Computed values

Q: What does r2SCAN (CP2K, on a learned potential's structure) give for the Si jump around site 1 (Si-O-Si bond angles of 118° and 132°) along O-Si⁴⁺-O in Si(001)/SiO₂ interface model A?
A: The formation energy E_f relative to the atom in bulk crystalline Si is 4.67 eV and the E_final − E_initial for the jump is -0.858 eV.